DFT results

Calculations on the hcp Ru(0001) / L12 Al3Li(111) junction (bottom-up, matched 4:1 in-plane cells, ≤ 2.3% lattice strain, aligned close-packed directions) with r²SCAN + Landauer transport (remark: this method missed its lab check on sharp joins of pure metals; an idealized interface) yield a specific resistance of 1.41 fΩ m², a mean electron reflection probability (incident from the lower Ru) of 73.2 %, a mean electron reflection probability (incident from the upper Al3Li) of 52.4 % and a Landauer conductance per area of 0.4470 ×10¹⁵ S/m². With PBEsol + Landauer transport, we obtain for the C11b MoSi2(110) / 4 atomic planes of bcc Ta(110) / C11b MoSi2(110) junction (written from the bottom layer up, lattice-matched with 3:7:3 surface cells, strains up to 2.1%, close-packed rows misoriented by 6° at the lower interface and 6° at the upper) (remark: the same calculation in r2SCAN missed its lab check on sharp joins of pure metals; an idealized interface; sensitive to the cell, as the crystal has few channels) a specific resistance of 10.0 fΩ m², a mean electron reflection probability of 54.6 % and a Landauer conductance per area of 0.05456 ×10¹⁵ S/m². With PBEsol + Landauer transport, we obtain for the asymmetric 61.9° grain boundary (1 -5 5)/(-7 -1 1) (Σ17) in L12 Al3Li (remark: the same calculation in r2SCAN missed its lab check on pure metals' clean boundaries) a specific resistance of 0.795 fΩ m², a mean electron reflection probability of 43.0 % and a Landauer conductance per area of 0.5412 ×10¹⁵ S/m². With LAK + Landauer transport, we obtain for the asymmetric 69° grain boundary (-7 -1 -4)/(-1 -2 3) in θ-CuAl2 (remark: the same calculation in r2SCAN missed its lab check on pure metals' clean boundaries; a lower structure may exist) a specific resistance of 0.879 fΩ m², a mean electron reflection probability (incident from the (-7 -1 -4) grain) of 44.2 %, a mean electron reflection probability (incident from the (-1 -2 3) grain) of 46.8 % and a Landauer conductance per area of 0.5178 ×10¹⁵ S/m². Calculations on the Σ13 (320)[001] symmetric tilt grain boundary in fcc Au with LAK + Landauer transport (remark: the same calculation in r2SCAN missed its lab check) yield a specific resistance of 0.138 fΩ m², a mean electron reflection probability of 11.0 % and a Landauer conductance per area of 0.7998 ×10¹⁵ S/m². With PBEsol + Landauer transport, we obtain for the asymmetric Σ3 [1-10] tilt grain boundary with (55-7)/(-1-13) boundary planes in fcc Ir (remark: the same calculation in r2SCAN missed its lab check) a specific resistance of 0.499 fΩ m², a mean electron reflection probability (incident from the (55-7) grain) of 48.6 %, a mean electron reflection probability (incident from the (-1-13) grain) of 51.2 % and a Landauer conductance per area of 0.9996 ×10¹⁵ S/m². Calculations on the Σ13 (510)[001] symmetric tilt grain boundary in bcc W with PBEsol + Landauer transport (remark: the same calculation in r2SCAN missed its lab check) yield a specific resistance of 0.733 fΩ m², a mean electron reflection probability of 41.3 % and a Landauer conductance per area of 0.5630 ×10¹⁵ S/m². With PBEsol + Landauer transport, we obtain for the Σ11 (332)[1-10] symmetric tilt grain boundary in bcc Nb (remark: the same calculation in r2SCAN missed its lab check) a specific resistance of 0.486 fΩ m², a mean electron reflection probability of 47.9 % and a Landauer conductance per area of 0.9847 ×10¹⁵ S/m². Calculations on the Σ51 (117)[1-10] symmetric tilt grain boundary in fluorite CoSi2 with r²SCAN + Landauer transport (remark: this method missed its lab check on pure metals' clean boundaries; may depend on the cell's size) yield a specific resistance of 1.96 fΩ m², a mean electron reflection probability of 60.9 % and a Landauer conductance per area of 0.3112 ×10¹⁵ S/m². With LAK + Landauer transport, we obtain for the fcc Ir(111) / about 15 Å of melt-quenched TaN / fcc Ir(111) junction (the lowest in energy of 3 small samples, listed from the bottom up, close-packed rows parallel, the two leads twinned) (remark: the same calculation in r2SCAN missed its lab check on sharp joins of pure metals; a learned potential made the glass) a specific resistance of 7.18 fΩ m², a mean electron reflection probability of 93.0 % and a Landauer conductance per area of 0.1296 ×10¹⁵ S/m². With PBEsol + Landauer transport, we obtain for the asymmetric 35° grain boundary (4 -7 7)/(-8 -3 3) in D022 Al3Ti (remark: the same calculation in r2SCAN missed its lab check on pure metals' clean boundaries; a form of nearly equal energy has another resistance; without spin, though a magnetic state lies lower) a specific resistance of 2.38 fΩ m², a mean electron reflection probability (incident from the (4 -7 7) grain) of 55.0 %, a mean electron reflection probability (incident from the (-8 -3 3) grain) of 56.2 % and a Landauer conductance per area of 0.2336 ×10¹⁵ S/m². Calculations on the Σ37 (743)[-111] symmetric tilt grain boundary in CsCl-type RhAl with r²SCAN + Landauer transport (remark: this method missed its lab check on pure metals' clean boundaries; may depend on the cell's size; may not be converged) yield a specific resistance of 2.88 fΩ m², a mean electron reflection probability of 55.1 % and a Landauer conductance per area of 0.1914 ×10¹⁵ S/m². With PBEsol + spin-orbit coupling + Landauer transport, we obtain for the FCC Ir (111)/BCC Mo (110) (7 atomic layers)/FCC Ir (111) stack (written from the bottom layer up, lattice-matched with 15:14:15 surface cells, strains up to 1.4%, close-packed rows misoriented by 11° at the lower interface and 11° at the upper, upper lead in the same crystal orientation as the lower) (remark: the same calculation in r2SCAN missed its lab check on sharp joins of pure metals; an idealized interface) a specific resistance of 1.77 fΩ m², a mean electron reflection probability of 76.1 % and a Landauer conductance per area of 0.4298 ×10¹⁵ S/m². Calculations on the CsCl-type NiAl(110) / N-terminated rock-salt TaN(111) (7 atomic planes) / CsCl-type NiAl(110) junction (written from the bottom layer up, lattice-matched with 8:11:8 surface cells, strains up to 2.4%, close-packed rows misoriented by 8° at the lower interface and 8° at the upper) with r²SCAN + Landauer transport (remark: this method missed its lab check on sharp joins of pure metals; an idealized interface; a lower structure may exist) yield a specific resistance of 6.97 fΩ m², a mean electron reflection probability of 87.8 % and a Landauer conductance per area of 0.1259 ×10¹⁵ S/m². With r²SCAN + Landauer transport, we obtain for the Σ3 (22-1)/(001)[1-10] asymmetric tilt grain boundary in rock-salt TiN (remark: this method missed its lab check on pure metals' clean boundaries; may not be converged) a specific resistance of 1.57 fΩ m², a mean electron reflection probability (incident from the (22-1) grain) of 68.0 %, a mean electron reflection probability (incident from the (001) grain) of 63.0 % and a Landauer conductance per area of 0.4166 ×10¹⁵ S/m². With LAK + Landauer transport, we obtain for the hcp Ru(0001) / D022 Al3Ta(112) junction (stacking from bottom to top, 13:3 coincidence cell, strain ≤ 2%, close-packed rows rotated by 21° from one crystal to the next) (remark: the same calculation in r2SCAN missed its lab check on sharp joins of pure metals; an idealized interface; sensitive to the cell, as the crystal has few channels) a specific resistance of 6.67 fΩ m², a mean electron reflection probability (incident from the lower Ru) of 94.5 %, a mean electron reflection probability (incident from the upper Al3Ta) of 29.7 % and a Landauer conductance per area of 0.09318 ×10¹⁵ S/m². Calculations on the (211) twin boundary in C11b WSi2 with PBEsol + spin-orbit coupling + Landauer transport (remark: the same calculation in r2SCAN missed its lab check on pure metals' clean boundaries; sensitive to the cell, as the crystal has few channels) yield a specific resistance of 12.1 fΩ m², a mean electron reflection probability of 62.7 % and a Landauer conductance per area of 0.05173 ×10¹⁵ S/m². Calculations on the asymmetric 21.8° grain boundary (1 -5 3)/(1 -17 5) (Σ21) in CsCl-type RuAl with LAK + Landauer transport (remark: the same calculation in r2SCAN missed its lab check on pure metals' clean boundaries; a lower structure may exist; a form of nearly equal energy has another resistance) yield a specific resistance of 1.48 fΩ m², a mean electron reflection probability (incident from the (1 -5 3) grain) of 66.8 %, a mean electron reflection probability (incident from the (1 -17 5) grain) of 65.5 % and a Landauer conductance per area of 0.4475 ×10¹⁵ S/m². Calculations on the Σ17 symmetric tilt CSL boundary with GB plane (223) and rotation axis [1-10] in fcc Cu with PBEsol + Landauer transport (remark: the same calculation in r2SCAN missed its lab check) yield a specific resistance of 0.138 fΩ m², a mean electron reflection probability of 13.3 % and a Landauer conductance per area of 0.9682 ×10¹⁵ S/m². With PBEsol + spin-orbit coupling + Landauer transport, we obtain for the Σ21 (4-21)[11-2] symmetric tilt grain boundary in bcc Ta (remark: the same calculation in r2SCAN missed its lab check) a specific resistance of 0.674 fΩ m², a mean electron reflection probability of 54.4 % and a Landauer conductance per area of 0.8075 ×10¹⁵ S/m². Calculations on the Σ5 (001) twist grain boundary in fcc Rh with LAK + Landauer transport (remark: the same calculation in r2SCAN missed its lab check) yield a specific resistance of 0.375 fΩ m², a mean electron reflection probability of 47.3 % and a Landauer conductance per area of 1.263 ×10¹⁵ S/m². With PBEsol + spin-orbit coupling + Landauer transport, we obtain for the rock-salt ZrN(001) / bcc W(110) junction (stacking from bottom to top, 4:6 coincidence cell, strain ≤ 1.8%, close-packed rows rotated by 11° from one crystal to the next) (remark: the same calculation in r2SCAN missed its lab check on sharp joins of pure metals; an idealized interface) a specific resistance of 2.74 fΩ m², a mean electron reflection probability (incident from the lower ZrN) of 75.3 %, a mean electron reflection probability (incident from the upper W) of 66.1 % and a Landauer conductance per area of 0.2583 ×10¹⁵ S/m². Calculations on Si substituting for Mo at the asymmetric 60° grain boundary (-9 3 4)/(-5 -1 20) in C11b MoSi2 (antisite coverage 6.63 atoms/nm², most stable arrangement identified) with r²SCAN + Landauer transport (remark: this method missed its lab check on pure metals' clean boundaries; a lower structure may exist; sensitive to the cell, as the crystal has few channels) yield a specific resistance of 30.3 fΩ m², a mean electron reflection probability (incident from the (-9 3 4) grain) of 77.7 %, a mean electron reflection probability (incident from the (-5 -1 20) grain) of 81.1 % and a Landauer conductance per area of 0.02617 ×10¹⁵ S/m². With r²SCAN + Landauer transport, we obtain for the Σ19 (32-50)[0001] symmetric tilt grain boundary in hcp Ru (remark: this method missed its lab check; a lower structure may exist) a specific resistance of 0.409 fΩ m², a mean electron reflection probability of 37.6 % and a Landauer conductance per area of 0.9185 ×10¹⁵ S/m². With PBEsol + spin-orbit coupling + Landauer transport, we obtain for the fcc Ir(111) / Mo-terminated A15 Mo3Al(001) junction (listed from the bottom up, matched at 15:4 surface cells, strained by up to 1.5%, each crystal's close-packed rows turned from the last one's by 14°) (remark: the same calculation in r2SCAN missed its lab check on sharp joins of pure metals; an idealized interface) a specific resistance of 1.89 fΩ m², a mean electron reflection probability (incident from the lower Ir) of 81.9 %, a mean electron reflection probability (incident from the upper Mo3Al) of 40.3 % and a Landauer conductance per area of 0.3239 ×10¹⁵ S/m². With PBEsol + Landauer transport, we obtain for the 96° (3 -2 5)/(-4 1 -5) asymmetric grain boundary in MnP-type NiSi (remark: the same calculation in r2SCAN missed its lab check on pure metals' clean boundaries; a lower structure may exist; may not be converged) a specific resistance of 2.03 fΩ m², a mean electron reflection probability (incident from the (3 -2 5) grain) of 54.8 %, a mean electron reflection probability (incident from the (-4 1 -5) grain) of 56.2 % and a Landauer conductance per area of 0.2737 ×10¹⁵ S/m². With LAK + Landauer transport, we obtain for the Σ19 (116)[1-10] symmetric tilt grain boundary in CsCl-type IrAl (remark: the same calculation in r2SCAN missed its lab check on pure metals' clean boundaries) a specific resistance of 7.12 fΩ m², a mean electron reflection probability of 67.1 % and a Landauer conductance per area of 0.09423 ×10¹⁵ S/m². With LDA + Landauer transport, we obtain for the B20 CoSi(001) / 7 atomic planes of N-terminated rock-salt TaN(111) / B20 CoSi(001) junction (written from the bottom layer up, lattice-matched with 5:12:5 surface cells, strains up to 2.7%, close-packed rows misoriented by 7° at the lower interface and 7° at the upper) (remark: the same calculation in r2SCAN missed its lab check on sharp joins of pure metals; an idealized interface; a layer is distorted or partly rebuilt; may not be converged; sensitive to the cell, as the crystal has few channels; its magnetic state is unsure; a lower structure may exist) a specific resistance of 36.7 fΩ m², a mean electron reflection probability of 75.1 % and a Landauer conductance per area of 0.02044 ×10¹⁵ S/m². Calculations on the Σ37 (743)[-111] symmetric tilt grain boundary in bcc Mo with LAK + Landauer transport (remark: the same calculation in r2SCAN missed its lab check) yield a specific resistance of 0.773 fΩ m², a mean electron reflection probability of 47.1 % and a Landauer conductance per area of 0.6090 ×10¹⁵ S/m². Calculations on the fcc Cu(111) / 4 atomic planes of bcc W(110) / fcc Cu(111) junction (listed from the bottom up, matched at 9:7:9 surface cells, strained by up to 1.7%, each crystal's close-packed rows turned from the last one's by 7° then 7°, the two leads twinned) with PBEsol + Landauer transport (remark: the same calculation in r2SCAN missed its lab check on sharp joins of pure metals; an idealized interface) yield a specific resistance of 2.19 fΩ m², a mean electron reflection probability of 71.0 % and a Landauer conductance per area of 0.3233 ×10¹⁵ S/m². With r²SCAN + Landauer transport, we obtain for the asymmetric 48.9° grain boundary (1 -4 0)/(-10 -2 7) (Σ51) in L12 Al3Sc (remark: this method missed its lab check on pure metals' clean boundaries) a specific resistance of 2.01 fΩ m², a mean electron reflection probability (incident from the (1 -4 0) grain) of 54.1 %, a mean electron reflection probability (incident from the (-10 -2 7) grain) of 53.0 % and a Landauer conductance per area of 0.2661 ×10¹⁵ S/m². With PBEsol + Landauer transport, we obtain for the bcc W(110) / 6 atomic planes of Ta-terminated anti-CdI2-type Ta2N(0001) / bcc W(110) junction (ordered bottom → top, 9:8:9 lateral supercell, strained ≤2.1%, close-packed directions in parallel) (remark: the same calculation in r2SCAN missed its lab check on sharp joins of pure metals; an idealized interface) a specific resistance of 2.32 fΩ m², a mean electron reflection probability of 67.1 % and a Landauer conductance per area of 0.2890 ×10¹⁵ S/m².